Relaxed structures from a DFT study of the reaction Zn-O + H2 → Zn-H + H-O of one molecule with one Zn-O bond in amorphous Zn2SiO4

They can include metastable forms, forms that only their symmetry keeps from distorting, and reference structures, such as a clean host or a free molecule. Many lattices were held, and may come from another functional. Learned potentials proposed many of the starting structures, and made any amorphous part.

A cell of the film after the reaction (2 H, 64 O, 16 Si and 32 Zn atoms), relaxed in r2SCAN+rVV10:
114
Lattice="11.0656 0.1353 -0.1049 0.1391 10.9908 -0.0523 -0.1065 -0.0518 11.2857" pbc="T T T"
Si 7.736 3.035 -0.064
Zn 9.085 7.881 -0.107
Zn 5.011 1.566 -0.036
O 0.921 1.893 0.04
Si 0.917 6.161 -0.005
O 2.484 6.543 0.249
O 10.155 10.449 0.23
O 11.017 7.543 0.367
O 4.624 7.955 0.399
O 7.666 6.651 0.53
Zn 0.852 9.551 0.483
O 0.539 4.735 0.67
O 8.865 3.791 0.84
O 6.526 2.465 0.864
O 8.025 9.205 0.987
Zn 6.477 8.074 1.237
O 3.539 1.481 1.266
Zn 2.072 2.849 1.472
Si 9.202 10.175 1.548
Zn 7.827 5.194 1.834
Zn 3.511 8.24 2.051
O 1.752 9.092 2.115
O 8.468 0.565 2.201
O 3.099 4.381 2.428
Zn 10.838 4.72 2.433
Zn 6.904 1.655 2.594
Zn 0.242 7.802 2.624
O 4.649 10.361 2.583
O 10.131 9.457 2.724
Si 3.808 0.849 2.759
O 6.234 5.055 2.807
O 0.767 2.981 2.901
O 0.995 6.097 2.933
O 9.302 5.632 3.014
O 5.582 8.141 2.983
Zn 4.833 3.87 3.164
O 4.981 1.824 3.395
Si 2.454 5.538 3.406
Zn 0.952 10.418 3.421
O 3.397 6.867 3.491
O 2.52 0.663 3.686
Si 5.511 9.573 3.76
O 10.735 1.07 3.98
Zn 6.155 6.523 4.003
O 6.894 10.282 4.056
Zn 8.866 0.663 4.158
O 7.934 7.499 4.152
O 7.514 2.172 4.354
Si 0.364 2.362 4.367
Si 8.955 6.288 4.46
O 10.441 3.677 4.85
O 2.24 4.946 4.911
O 4.804 3.77 5.227
O 10.348 6.795 5.159
Zn 8.049 9.136 5.152
O 4.659 9.356 5.177
O 1.24 9.717 5.202
Zn 5.744 2.032 5.338
Zn 3.668 7.587 5.293
Zn 8.592 3.37 5.352
O 8.156 5.25 5.444
O 1.452 2.19 5.564
Zn 0.437 5.125 5.592
O 5.219 6.389 5.738
Zn 2.302 0.454 5.789
O 8.891 10.766 5.853
Zn 2.762 3.458 6.207
Si 5.066 4.906 6.382
O 2.147 7.556 6.495
O 6.273 0.689 6.624
Si 1.42 9.036 6.641
O 8.184 8.125 6.847
Si 7.88 0.683 6.941
O 3.691 1.74 6.909
Zn 5.223 10.105 6.922
O 8.524 2.201 6.995
Zn 10.051 7.541 6.962
O 6.258 4.34 7.337
O 2.498 10.057 7.323
O 1.054 4.816 7.448
O 3.777 4.832 7.424
Zn 7.854 5.41 7.403
O 0.102 8.844 7.611
O 9.696 5.83 7.871
Zn 2.499 6.253 7.918
Si 7.532 8.14 8.334
O 6.241 9.121 8.349
O 8.049 0.098 8.46
Si 3.683 1.405 8.494
Si 10.97 5.056 8.491
Zn 9.538 2.107 8.608
O 7.05 6.644 8.702
O 4.485 10.907 8.7
Zn 9.929 10.039 8.805
Zn 5.19 4.097 9.026
O 10.786 0.699 9.096
O 2.167 1.522 9.057
Zn 3.078 9.507 9.126
O 10.466 3.698 9.2
O 3.231 7.567 9.288
O 8.758 8.551 9.372
Zn 6.502 10.728 9.442
O 4.569 2.353 9.496
O 0.656 5.923 9.664
O 7.043 3.908 10.045
Si 1.086 0.839 10.054
O 4.666 5.566 10.32
Zn 6.642 5.818 10.38
O 1.838 10.354 10.424
O 8.557 1.798 10.485
Si 3.753 6.859 10.68
H 5.898 0.087 11.005
H 8.941 1.015 10.957
Zn 10.469 3.32 11.138

A cell of the film after the reaction (2 H, 64 O, 16 Si and 32 Zn atoms), relaxed in r2SCAN+rVV10:
114
Lattice="10.7586 0.0829 0.1027 0.0851 10.853 0.1202 0.1073 0.1251 11.2043" pbc="T T T"
O 0.268 7.763 0.193
O 8.809 3.255 0.39
O 5.343 7.732 0.433
Zn 3.585 6.851 0.46
Zn 0.77 4.425 0.654
Zn 5.32 1.078 0.89
Zn 2.469 1.959 0.951
Zn 7.016 6.877 0.956
O 7.314 0.583 1.131
Si 8.316 10.064 1.203
O 4.329 4.963 1.271
O 2.012 5.942 1.426
O 1.875 0.175 1.474
Si 3.01 9.791 1.521
O 4.525 10.334 1.827
Zn 5.986 4.079 1.936
O 7.501 8.831 1.92
Si 9.11 3.364 1.966
Zn 0.901 7.5 2.079
O 2.173 3.461 2.172
O 10.186 4.558 2.248
Zn 5.544 8.765 2.172
O 9.536 10.259 2.247
Si 3.049 4.883 2.258
O 5.081 2.38 2.371
Zn 0.275 0.293 2.486
O 6.698 5.845 2.543
O 2.53 8.593 2.522
O 9.937 2.064 2.703
O 7.681 3.205 2.76
Zn 7.982 1.201 2.988
Zn 0.578 3.284 3.352
O 10.511 8.031 3.68
Zn 8.704 8.814 3.666
O 3.306 5.3 3.764
O 5.171 7.689 3.752
O 3.488 1.121 3.928
Si 4.949 1.778 3.851
O 6.219 0.691 4.048
Si 6.368 6.585 3.966
Zn 3.283 7.893 4.244
O 1.065 0.391 4.306
O 7.704 7.38 4.493
O 8.506 10.606 4.809
Si 2.565 0.242 4.948
O 1.74 7.057 5.036
O 5.152 2.783 5.096
O 0.704 3.783 5.149
Si 0.274 7.726 5.117
O 6.125 5.502 5.164
O 3.284 9.623 5.206
Zn 2.143 5.156 5.31
Si 7.024 0.209 5.455
Zn 10.236 0.191 5.527
Zn 6.945 3.438 5.581
O 8.795 4.065 5.659
Zn 8.365 6.03 5.766
O 10.137 6.746 6.047
O 0.142 9.132 5.953
Si 10.223 3.495 6.276
O 2.758 0.941 6.421
O 10.086 1.877 6.444
O 6.233 10.034 6.435
O 7.276 1.477 6.451
Zn 3.736 2.599 6.517
Zn 4.81 5.707 6.61
O 3.311 4.434 6.684
Zn 4.476 9.239 6.731
O 3.667 7.495 6.966
O 6.198 4.048 7.44
O 10.598 4.185 7.716
H 5.705 3.215 7.817
O 8.127 5.877 7.765
Zn 10.55 6.112 7.824
Zn 8.838 1.538 7.933
H 5.525 6.422 7.936
Zn 5.843 0.49 7.984
Zn 10.704 9.087 7.984
O 1.716 6.091 8.18
O 9.205 10.256 8.244
Si 2.683 7.383 8.263
Zn 2.757 0.4 8.383
O 4.854 2.176 8.356
Zn 2.21 4.213 8.36
Si 7.313 4.673 8.504
O 1.784 8.73 8.497
O 1.884 2.334 8.609
O 4.43 10.13 8.56
O 8.151 3.363 8.878
O 9.976 7.566 9.07
Zn 7.743 7.178 9.243
O 7.274 0.672 9.344
Zn 4.864 5.689 9.341
O 7.006 8.921 9.309
O 10.039 1.901 9.507
Si 8.137 10.081 9.455
O 3.647 7.193 9.616
O 1.31 0.188 9.744
Si 0.854 1.747 9.735
O 3.794 4.136 9.721
Zn 9.835 3.883 9.782
O 6.716 5.416 9.832
Si 4.574 2.717 9.922
Zn 4.892 8.928 10.027
Zn 1.399 9.23 10.412
O 10.758 5.48 10.456
Zn 7.753 2.195 10.608
Si 10.16 7.003 10.615
O 3.813 1.551 10.781
O 5.932 2.84 10.833
O 8.91 9.91 10.891
O 1.041 2.684 11.083
O 8.638 6.925 11.105
O 3.141 9.184 11.267

A cell of the film with the gas or its products, at a minimum along the reaction's path (2 H, 64 O, 16 Si and 32 Zn atoms), relaxed in r2SCAN+rVV10:
114
Lattice="10.739 0.0169 0.0039 0.0152 11.0686 -0.0798 0.0043 -0.0804 10.8331" pbc="T T T"
O 0.867 0.696 0.049
Si 3.43 3.842 0.096
O 3.554 0.152 0.202
Si 2.974 6.9 0.173
Zn 6.144 8.182 0.201
O 10.229 8.91 0.223
O 3.657 5.438 0.376
O 8.191 7.099 0.451
O 9.553 2.884 0.611
Si 7.386 0.066 0.714
O 6.474 1.41 0.669
Zn 0.825 2.578 0.907
Zn 3.241 9.383 1.031
Zn 10.443 10.648 1.047
O 10.553 6.421 1.106
Si 9.569 7.732 1.119
O 6.442 9.893 1.118
Zn 4.538 1.254 1.438
O 3.784 3.105 1.52
O 6.619 4.178 1.577
O 2.492 7.539 1.593
O 5.762 7.085 1.702
O 8.654 0.159 1.761
Zn 7.442 5.898 1.897
Zn 8.239 3.139 2.063
O 0.938 4.209 2.123
Si 10.663 5.451 2.401
Zn 4.932 4.317 2.571
O 2.935 10.319 2.625
O 1.651 1.626 2.693
H 9.956 1.847 2.721
O 9.313 8.204 2.655
O 9.136 4.934 2.817
Zn 6.076 9.943 3.016
O 0.32 10.434 3.001
O 5.345 0.709 3.165
H 10.093 2.267 3.321
Si 5.332 7.06 3.256
Si 1.73 0.161 3.365
Zn 2.404 6.656 3.391
O 4.178 5.92 3.475
O 7.685 2.075 3.612
Zn 8.826 10.989 3.597
Zn 1.593 3.239 3.658
O 0.519 6.307 3.65
Zn 0.197 8.529 3.844
O 4.901 8.541 3.777
O 6.733 6.521 3.921
Si 6.132 1.818 4.059
O 5.244 3.165 4.113
Zn 8.246 7.987 4.377
Zn 3.482 9.63 4.437
O 7.436 9.763 4.363
O 2.014 8.257 4.691
O 2.262 0.145 4.926
Zn 9.384 4.946 4.876
O 10.603 3.432 5.082
O 2.324 4.037 5.217
O 9.45 0.656 5.378
Zn 8.693 2.384 5.463
O 9.949 9.117 5.452
O 6.335 1.229 5.563
Zn 4.135 3.508 5.628
O 8.834 6.598 5.558
Zn 6.932 5.806 5.761
O 7.909 3.993 6.043
Si 0.987 3.9 6.216
O 3.207 6.638 6.227
Zn 6.758 9.712 6.23
Si 2.295 7.978 6.294
Si 9.796 10.472 6.313
O 5.212 4.915 6.583
O 6.508 7.795 6.567
O 4.127 1.926 6.823
O 3.228 9.244 6.825
Zn 2.278 0.008 6.869
Zn 10.142 7.029 6.855
Si 5.556 1.17 7.015
O 0.451 5.214 6.972
O 0.336 10.828 7.234
O 1.346 2.739 7.275
Si 4.004 5.743 7.316
O 1.071 7.894 7.29
O 8.473 10.339 7.321
O 5.509 10.69 7.332
Zn 7.049 3.945 7.804
O 6.532 2.017 8.021
O 3.045 4.737 8.093
Si 6.32 7.266 8.074
Zn 0.413 1.433 8.303
O 7.186 5.916 8.296
O 4.706 6.893 8.282
Zn 3.165 2.734 8.381
Zn 7.962 0.866 8.584
O 2.39 0.862 8.718
O 9.587 7.627 8.675
Zn 3.696 8.766 8.719
O 9.484 2.092 8.863
Zn 1.207 5.051 8.928
Zn 8.49 9.136 9.028
O 6.629 8.389 9.19
Zn 0.627 8.198 9.329
Zn 8.739 6.072 9.528
O 10.121 4.659 9.552
O 7.734 3.8 9.728
O 2.05 9.544 9.666
O 1.851 6.708 9.848
O 4.524 3.194 9.859
Si 9.276 3.326 9.922
O 8.073 10.75 10.017
Si 2.217 0.052 10.125
O 1.96 3.404 10.336
O 4.078 8.031 10.552
Zn 6.248 3.108 10.702

A cell of the film with the gas or its products, at a minimum along the reaction's path (2 H, 64 O, 16 Si and 32 Zn atoms), relaxed in r2SCAN+rVV10:
114
Lattice="10.739 0.0169 0.0039 0.0152 11.0686 -0.0798 0.0043 -0.0804 10.8331" pbc="T T T"
Si 3.414 3.877 0.1
O 10.087 8.973 0.108
Si 2.971 6.954 0.195
Zn 6.084 8.229 0.209
O 3.501 0.084 0.267
O 3.613 5.473 0.438
Si 7.239 0.095 0.518
O 6.312 1.402 0.503
O 8.172 7.101 0.461
O 9.582 2.9 0.682
Zn 0.837 2.58 0.925
Zn 10.534 10.647 0.996
O 10.588 6.517 1.077
Si 9.544 7.783 1.073
O 6.463 9.916 1.139
Zn 3.279 9.415 1.21
O 8.666 0.319 1.367
Zn 4.492 1.238 1.49
O 3.771 3.11 1.506
O 6.597 4.229 1.553
O 2.507 7.614 1.623
O 5.73 7.141 1.72
Zn 7.393 5.954 1.883
Zn 8.304 3.334 2.061
O 0.928 4.263 2.129
H 8.754 0.723 2.27
Si 10.694 5.542 2.372
Zn 4.891 4.378 2.535
O 9.332 8.302 2.6
O 0.806 10.163 2.624
O 1.549 1.618 2.677
O 3.359 10.589 2.737
O 9.156 5.073 2.803
O 5.627 0.859 3.066
Zn 6.136 10.051 3.063
Si 1.892 0.159 3.3
Si 5.351 7.124 3.286
H 9.738 0.892 3.355
Zn 2.438 6.682 3.432
O 4.206 5.978 3.516
O 7.774 2.411 3.642
O 0.543 6.393 3.627
Zn 1.411 3.214 3.684
Zn 0.286 8.572 3.751
O 4.97 8.606 3.829
O 6.771 6.569 3.907
Si 6.242 2.003 4.018
O 5.226 3.254 4.078
Zn 8.997 10.93 4.137
Zn 8.27 7.999 4.257
O 7.475 9.771 4.428
Zn 3.57 9.688 4.583
O 2.08 8.301 4.663
Zn 9.4 5.057 4.849
O 2.174 0.15 4.919
O 10.571 3.481 5.076
O 2.278 4.009 5.211
O 10.108 9.564 5.218
Zn 8.739 2.537 5.445
O 6.415 1.374 5.499
O 8.919 6.747 5.523
Zn 4.101 3.521 5.584
Zn 6.929 5.852 5.757
O 9.254 0.858 6.08
O 7.936 4.164 6.076
Si 0.978 3.848 6.247
O 3.122 6.64 6.26
Si 2.26 8.014 6.274
Zn 6.863 9.579 6.306
Si 9.892 10.506 6.523
O 5.152 4.923 6.566
O 6.463 7.687 6.604
O 4.158 1.911 6.761
O 3.218 9.259 6.817
Zn 2.311 0.118 6.864
Si 5.62 1.196 6.92
O 0.442 5.136 7.047
Zn 10.137 6.861 6.954
O 1.339 2.624 7.234
O 0.972 7.956 7.194
O 5.584 10.701 7.168
Si 3.943 5.723 7.312
O 8.592 9.993 7.407
O 0.446 10.768 7.434
Zn 7.056 3.926 7.811
O 6.57 2.008 7.981
O 2.987 4.698 8.073
Si 6.259 7.191 8.125
O 4.633 6.858 8.31
Zn 8.036 0.79 8.394
Zn 3.24 2.726 8.352
O 7.11 5.848 8.388
Zn 0.463 1.427 8.452
O 2.552 0.869 8.729
O 9.61 7.459 8.74
Zn 3.648 8.728 8.724
O 9.488 2.017 8.957
Zn 1.209 5.024 9.022
O 6.592 8.334 9.204
Zn 8.514 8.991 9.152
Zn 0.62 8.197 9.271
O 10.133 4.601 9.6
Zn 8.688 5.961 9.589
O 2.02 9.541 9.595
O 4.512 3.295 9.838
O 7.758 3.778 9.765
O 1.866 6.736 9.849
O 7.857 10.69 9.84
Si 9.286 3.272 9.973
Si 2.246 0.025 10.09
O 1.943 3.432 10.353
O 4.064 8.075 10.575
O 0.873 0.659 10.749
Zn 6.223 3.142 10.692

A cell of the film after the reaction (2 H, 64 O, 16 Si and 32 Zn atoms), relaxed in r2SCAN+rVV10:
114
Lattice="10.739 0.0169 0.0039 0.0152 11.0686 -0.0798 0.0043 -0.0804 10.8331" pbc="T T T"
O 0.945 0.741 0.043
Si 3.437 3.873 0.084
O 10.036 8.979 0.086
O 3.614 0.112 0.152
Si 3.004 6.944 0.164
Zn 6.14 8.236 0.167
Si 7.351 0.113 0.45
O 3.649 5.469 0.42
O 8.159 7.082 0.449
O 6.411 1.416 0.507
O 9.524 2.811 0.789
Zn 0.895 2.596 0.955
Zn 10.58 10.588 0.962
O 10.585 6.544 1.084
Si 9.519 7.785 1.062
Zn 3.258 9.425 1.07
O 6.65 9.907 1.086
H 9.05 1.351 1.214
O 8.745 0.404 1.396
Zn 4.532 1.253 1.418
O 3.777 3.103 1.488
O 6.548 4.276 1.526
O 2.514 7.613 1.576
O 5.719 7.205 1.701
Zn 7.361 5.987 1.877
Zn 8.216 3.409 2.129
O 0.92 4.293 2.132
Si 10.684 5.57 2.38
Zn 4.865 4.382 2.551
O 9.306 8.317 2.585
O 3.161 10.532 2.607
O 1.517 1.666 2.713
O 0.578 10.273 2.747
O 9.15 5.093 2.811
Zn 6.223 10.057 2.995
O 5.482 0.788 3.067
Si 1.8 0.186 3.302
Si 5.348 7.165 3.265
Zn 2.443 6.718 3.39
O 4.207 6.018 3.497
O 7.637 2.362 3.578
O 0.55 6.437 3.618
Zn 1.398 3.263 3.709
Zn 0.267 8.534 3.792
O 5.003 8.66 3.803
H 9.778 1.27 3.933
O 6.762 6.579 3.878
Zn 9.119 10.918 3.857
Si 6.131 1.947 4.001
O 5.109 3.197 4.06
Zn 8.257 7.994 4.261
O 7.558 9.812 4.35
Zn 3.554 9.719 4.43
O 2.112 8.321 4.663
O 2.235 0.161 4.893
Zn 9.331 4.992 4.875
O 10.57 3.487 5.093
O 10.151 9.73 5.118
O 2.266 4.072 5.228
Zn 8.803 2.319 5.275
O 6.341 1.329 5.478
O 8.919 6.726 5.5
Zn 4.057 3.465 5.621
Zn 6.899 5.79 5.712
O 7.914 4.044 5.958
Si 0.966 3.878 6.259
O 3.135 6.65 6.283
Si 2.278 8.024 6.278
Zn 6.913 9.56 6.271
O 9.058 0.853 6.529
O 5.143 4.89 6.535
O 6.431 7.655 6.543
Si 9.84 10.442 6.536
Zn 2.318 0.073 6.848
O 4.124 1.84 6.782
Si 5.613 1.167 6.933
O 3.213 9.253 6.884
Zn 10.092 6.868 6.965
O 0.4 5.125 7.105
O 0.947 7.958 7.139
O 1.348 2.632 7.204
O 5.663 10.676 7.205
Si 3.96 5.706 7.308
O 8.671 9.588 7.281
O 0.439 10.712 7.404
Zn 7.1 3.902 7.734
O 6.526 2.043 7.978
O 2.991 4.682 8.059
Si 6.298 7.161 8.073
Zn 8.086 0.901 8.312
Zn 0.417 1.406 8.313
O 7.182 5.822 8.299
O 4.686 6.803 8.319
Zn 3.217 2.71 8.352
O 2.468 0.871 8.714
Zn 3.687 8.733 8.723
O 9.673 7.383 8.794
Zn 1.209 5.015 9.033
O 9.568 1.992 9.097
Zn 8.562 8.967 9.132
Zn 0.662 8.184 9.218
O 6.651 8.292 9.163
Zn 8.701 5.911 9.593
O 2.021 9.539 9.686
O 7.93 10.746 9.735
O 4.523 3.272 9.823
O 7.803 3.779 9.768
O 10.186 4.58 9.771
O 1.911 6.73 9.81
Si 2.261 0.049 10.097
Si 9.315 3.256 10.06
O 1.961 3.434 10.353
O 4.103 8.069 10.538
Zn 6.241 3.149 10.656

A cell of the film with the gas or its products, at a minimum along the reaction's path (2 H, 64 O, 16 Si and 32 Zn atoms), relaxed in r2SCAN+rVV10:
114
Lattice="10.739 0.0169 0.0039 0.0152 11.0686 -0.0798 0.0043 -0.0804 10.8331" pbc="T T T"
O 0.899 0.711 0.071
Si 3.467 3.816 0.088
O 3.597 0.153 0.203
Si 3.116 6.875 0.162
Zn 6.202 8.176 0.206
O 10.035 9.001 0.168
O 3.795 5.406 0.295
O 8.159 7.074 0.435
O 9.586 2.871 0.64
Si 7.369 0.094 0.72
O 6.449 1.428 0.672
Zn 0.849 2.613 0.93
Zn 3.307 9.395 1.032
Zn 10.362 10.745 1
O 10.548 6.534 1.1
Si 9.487 7.792 1.11
O 6.452 9.899 1.127
Zn 4.561 1.265 1.449
O 3.777 3.104 1.538
O 6.651 4.156 1.585
O 2.765 7.449 1.643
O 5.775 7.063 1.699
O 8.618 0.236 1.777
Zn 7.447 5.887 1.911
H 1.207 8.287 1.865
H 0.805 8.911 2.008
Zn 8.273 3.113 2.064
O 0.973 4.311 2.094
Si 10.675 5.532 2.371
Zn 4.96 4.311 2.57
O 9.221 8.231 2.65
O 2.778 10.396 2.556
O 1.444 1.704 2.729
O 9.167 4.968 2.795
Zn 6.155 9.951 3.04
O 0.175 10.541 3.076
O 5.396 0.716 3.176
Si 5.34 7.076 3.252
Si 1.606 0.233 3.379
O 4.228 5.901 3.519
Zn 2.449 6.612 3.471
O 7.772 2.085 3.634
O 0.535 6.376 3.633
Zn 8.902 11.023 3.618
Zn 1.486 3.323 3.678
O 4.89 8.577 3.723
O 6.746 6.569 3.936
Zn 0.169 8.507 3.871
Si 6.203 1.824 4.066
O 5.314 3.171 4.114
Zn 3.44 9.681 4.301
Zn 8.236 8.01 4.408
O 7.481 9.806 4.404
O 2.051 8.284 4.704
Zn 9.388 4.964 4.848
O 2.243 0.187 4.902
O 10.629 3.474 5.094
O 2.342 4.076 5.218
O 9.492 0.677 5.44
Zn 8.768 2.408 5.484
O 9.986 9.122 5.488
O 6.389 1.237 5.571
Zn 4.157 3.521 5.595
O 8.877 6.614 5.556
Zn 6.961 5.82 5.762
O 7.946 4.01 6.033
Si 1.021 3.921 6.241
O 3.264 6.667 6.23
Si 2.354 8.012 6.306
Zn 6.813 9.733 6.276
Si 9.839 10.477 6.351
O 5.245 4.916 6.571
O 6.552 7.811 6.569
O 4.158 1.928 6.798
Zn 2.319 0.031 6.853
Zn 10.188 7.032 6.862
O 3.266 9.279 6.861
Si 5.595 1.189 7.014
O 0.486 5.216 7.024
O 1.387 2.73 7.265
Si 4.052 5.753 7.316
O 1.128 7.889 7.3
O 0.39 10.821 7.263
O 8.527 10.334 7.369
O 5.557 10.717 7.363
Zn 7.097 3.956 7.799
O 6.565 2.048 8.018
O 3.09 4.747 8.096
Si 6.376 7.275 8.077
Zn 0.455 1.434 8.319
O 7.24 5.918 8.282
O 4.765 6.892 8.285
Zn 3.203 2.731 8.359
Zn 7.987 0.88 8.581
O 2.423 0.855 8.735
O 9.653 7.612 8.685
Zn 3.758 8.819 8.722
O 9.528 2.096 8.886
Zn 1.259 5.054 8.976
Zn 8.575 9.143 9.116
O 6.701 8.393 9.193
Zn 0.686 8.177 9.324
Zn 8.785 6.067 9.526
O 10.167 4.657 9.604
O 7.774 3.802 9.741
O 2.067 9.535 9.73
O 4.536 3.11 9.864
Si 9.314 3.323 9.949
O 1.911 6.706 9.918
O 8.064 10.795 10.028
Si 2.242 0.053 10.146
O 1.981 3.426 10.346
O 4.152 8.057 10.522
Zn 6.272 3.117 10.689

A cell of the film with the gas or its products, at a minimum along the reaction's path (2 H, 64 O, 16 Si and 32 Zn atoms), relaxed in r2SCAN+rVV10:
114
Lattice="10.739 0.0169 0.0039 0.0152 11.0686 -0.0798 0.0043 -0.0804 10.8331" pbc="T T T"
Si 3.578 3.836 0.006
Si 3.056 6.883 0.144
O 9.977 8.896 0.08
O 3.608 0.082 0.177
Zn 6.151 8.16 0.184
O 0.934 0.618 0.257
O 3.762 5.432 0.292
O 8.119 6.941 0.335
O 9.632 2.799 0.634
Si 7.498 0.021 0.711
O 6.605 1.385 0.672
Zn 0.94 2.542 0.906
O 10.543 6.46 1.018
Si 9.433 7.675 1.003
Zn 3.135 9.357 1.067
O 6.53 9.858 1.106
Zn 10.561 10.433 1.245
Zn 4.637 1.219 1.339
O 4.001 3.097 1.393
O 6.688 4.137 1.588
O 2.594 7.473 1.59
O 5.77 7.047 1.684
O 8.746 0.091 1.8
Zn 7.456 5.877 1.909
Zn 8.298 3.084 2.025
O 0.978 4.252 2.009
H 0.646 9.173 2.197
Si 10.678 5.468 2.288
O 9.083 8.043 2.538
Zn 4.985 4.302 2.56
O 2.856 10.373 2.632
O 2.053 1.874 2.694
O 9.187 4.909 2.76
Zn 6.072 9.911 2.976
O 5.392 0.704 3.092
Si 5.344 7.034 3.236
Zn 2.459 6.667 3.418
O 0.367 0.213 3.51
Si 2.006 0.476 3.466
O 4.207 5.883 3.48
O 7.718 2.069 3.608
Zn 1.541 3.42 3.639
O 0.544 6.299 3.563
Zn 0.203 8.328 3.578
Zn 8.571 0.119 3.738
O 4.886 8.521 3.718
O 6.744 6.52 3.918
Si 6.133 1.809 4.025
O 5.259 3.156 4.107
H 0.125 10.569 4.068
Zn 8.229 8.04 4.313
Zn 3.489 9.615 4.392
O 7.376 9.777 4.39
O 2.048 8.269 4.695
Zn 9.413 5.027 4.788
O 2.655 0.31 4.967
O 10.635 3.489 5.038
O 10.081 9.392 5.046
O 2.354 4.095 5.227
O 9.265 0.733 5.5
O 6.286 1.186 5.509
Zn 8.753 2.509 5.488
O 8.92 6.7 5.488
Zn 4.143 3.47 5.63
Zn 6.963 5.845 5.758
O 7.952 4.099 6.024
Si 1.022 3.901 6.209
Si 9.837 10.484 6.229
O 3.176 6.652 6.279
Si 2.285 8.009 6.308
Zn 6.799 9.654 6.28
O 5.198 4.901 6.563
O 6.507 7.742 6.567
Zn 2.423 0.067 6.881
O 4.171 1.906 6.885
Zn 10.163 6.898 6.89
O 3.23 9.244 6.894
Si 5.609 1.15 7.002
O 0.471 5.177 7.01
O 0.437 10.848 7.049
O 1.385 2.689 7.204
O 0.999 7.957 7.232
Si 4.006 5.727 7.318
O 8.612 10.142 7.302
O 5.591 10.682 7.37
Zn 7.04 3.919 7.789
O 6.665 1.986 7.934
O 3.044 4.711 8.086
Si 6.332 7.22 8.085
Zn 0.429 1.387 8.21
O 7.183 5.853 8.264
O 4.722 6.853 8.302
Zn 3.16 2.711 8.394
Zn 8.017 0.746 8.527
O 9.622 7.449 8.678
O 2.331 0.841 8.784
Zn 3.695 8.773 8.752
O 9.535 1.984 8.88
Zn 1.258 5.019 8.972
Zn 8.593 9.021 9.119
O 6.683 8.347 9.177
Zn 0.624 8.131 9.314
Zn 8.742 5.899 9.495
O 10.216 4.541 9.571
O 4.661 3.218 9.739
O 7.826 3.754 9.722
O 1.997 9.508 9.737
O 1.908 6.698 9.838
Si 9.352 3.221 9.937
O 8.119 10.709 9.992
Si 2.206 0.015 10.191
O 2.092 3.349 10.312
O 4.109 8.056 10.543
Zn 6.327 3.083 10.71

A cell of the film after the reaction (2 H, 64 O, 16 Si and 32 Zn atoms), relaxed in r2SCAN+rVV10:
114
Lattice="10.739 0.0169 0.0039 0.0152 11.0686 -0.0798 0.0043 -0.0804 10.8331" pbc="T T T"
Si 3.563 3.853 0.005
Si 3.031 6.898 0.143
O 9.95 8.901 0.051
O 3.588 0.093 0.194
O 0.922 0.662 0.218
Zn 6.134 8.163 0.183
O 3.737 5.448 0.298
O 8.11 6.965 0.367
O 9.639 2.826 0.637
Si 7.481 0.037 0.701
O 6.58 1.394 0.675
Zn 0.935 2.578 0.91
O 10.526 6.495 1.045
Si 9.424 7.711 1.028
Zn 3.099 9.371 1.073
O 6.532 9.864 1.105
Zn 10.552 10.456 1.152
Zn 4.619 1.232 1.357
O 3.985 3.111 1.394
O 6.681 4.145 1.592
O 2.565 7.499 1.583
O 5.744 7.059 1.683
O 8.755 0.117 1.764
Zn 7.443 5.887 1.926
Zn 8.305 3.114 2.031
O 0.971 4.296 2.02
H 0.667 9.274 2.11
Si 10.671 5.517 2.328
Zn 4.973 4.32 2.558
O 9.104 8.148 2.554
O 2.045 1.877 2.708
O 2.873 10.379 2.656
O 9.18 4.926 2.775
Zn 6.042 9.892 2.963
O 5.394 0.7 3.108
Si 5.317 7.031 3.234
Zn 2.411 6.711 3.415
Si 2.047 0.483 3.5
O 4.161 5.894 3.466
O 0.438 0.107 3.645
O 7.729 2.047 3.589
Zn 1.593 3.465 3.614
O 0.516 6.362 3.591
Zn 0.221 8.608 3.603
Zn 8.507 0.025 3.67
O 4.87 8.516 3.729
O 6.714 6.499 3.906
Si 6.143 1.814 4.024
O 5.268 3.161 4.095
Zn 8.267 8.006 4.349
H 10.705 0.604 4.379
Zn 3.522 9.641 4.436
O 7.349 9.749 4.383
O 2.024 8.34 4.694
Zn 9.403 4.961 4.817
O 2.752 0.372 4.984
O 10.634 3.428 5.028
O 2.348 4.092 5.232
O 9.96 9.152 5.23
O 9.384 0.662 5.361
O 6.337 1.227 5.524
Zn 8.724 2.428 5.462
O 8.834 6.598 5.518
Zn 4.146 3.481 5.614
Zn 6.928 5.803 5.745
O 7.931 4.013 6.03
Si 1.005 3.883 6.198
O 3.17 6.674 6.23
Si 9.831 10.417 6.225
Si 2.27 8.025 6.295
Zn 6.773 9.656 6.274
O 5.183 4.929 6.529
O 6.505 7.75 6.566
Zn 10.141 6.945 6.832
Zn 2.455 0.084 6.879
O 4.187 1.947 6.883
O 3.217 9.251 6.894
Si 5.612 1.171 7.002
O 0.433 5.167 6.973
O 0.439 10.832 7.013
O 1.378 2.685 7.208
Si 3.987 5.749 7.282
O 1.012 7.923 7.25
O 8.575 10.24 7.296
O 5.547 10.695 7.325
Zn 7.072 3.915 7.808
O 6.648 1.988 7.969
O 3.026 4.736 8.055
Si 6.318 7.223 8.078
Zn 0.432 1.36 8.201
O 7.157 5.852 8.285
O 4.699 6.869 8.277
Zn 3.154 2.736 8.386
Zn 8.034 0.794 8.539
O 9.589 7.487 8.636
Zn 3.666 8.757 8.749
O 2.347 0.843 8.767
O 9.56 2.013 8.883
Zn 1.235 5.051 8.928
Zn 8.559 9.042 9.113
O 6.661 8.351 9.175
Zn 0.601 8.139 9.3
Zn 8.735 5.945 9.499
O 10.205 4.583 9.574
O 4.651 3.247 9.74
O 7.828 3.754 9.73
O 1.975 9.524 9.738
O 1.886 6.711 9.834
Si 9.362 3.25 9.94
O 8.102 10.729 9.983
Si 2.204 0.031 10.181
O 2.083 3.361 10.304
O 4.09 8.064 10.539
Zn 6.317 3.098 10.713
